polar orthorhombic (Pca21) HfO2 with La on 3.12% of the cation sites and P on 3.12% of the cation sites, stress-free, one quasi-random Hf30LaPO64 cell | DFT-HSE06 (remark: not checked against measurements) | a-axis lattice parameter: 5.271 Å | b-axis lattice parameter: 5.051 Å | c-axis length: 5.100 Å